DFT results

monoclinic Na₃Al₂(PO₄)₃ (space group C2/c), gap: G0W0, wavelength: 193, thickness: 500; r2SCAN with independent particles and G0W0's gap, at 193 nm; refractive index at 193 nm, if that lies below the direct gap 1.59; birefringence at 193 nm, if that lies below the direct gap 0.006